{"compound": "Rh₄La₃Ge₄", "space_group": "Immm", "system": "r2SCAN structure, axes a < b < c", "method": "HSE06 + Boltzmann transport with a constant mean free path", "remark": "not checked against measurements", "three-axis-averaged transverse orbital Δρ/ρ(0) at Bℓ = 100 T nm (ℓ the mean free path) [%]": 1.6, "three-axis-averaged transverse orbital Δρ/ρ(0) at Bℓ = 1000 T nm (ℓ the mean free path) [%]": 49, "orbital magnetoresistance with field parallel to current (average of three axes, B times mean free path = 100 T nm) [%]": 0.31, "orbital magnetoresistance with field parallel to current (average of three axes, B times mean free path = 1000 T nm) [%]": 7.1}
{"compound": "PtYGe₂", "space_group": "Immm", "system": "r2SCAN structure, axes a < b < c", "method": "LAK + Boltzmann transport with a constant mean free path", "remark": "not checked against measurements", "three-axis-averaged transverse orbital Δρ/ρ(0) at Bℓ = 100 T nm (ℓ the mean free path) [%]": 3.0, "three-axis-averaged transverse orbital Δρ/ρ(0) at Bℓ = 1000 T nm (ℓ the mean free path) [%]": 64, "orbital magnetoresistance with field parallel to current (average of three axes, B times mean free path = 100 T nm) [%]": 1.4, "orbital magnetoresistance with field parallel to current (average of three axes, B times mean free path = 1000 T nm) [%]": 24}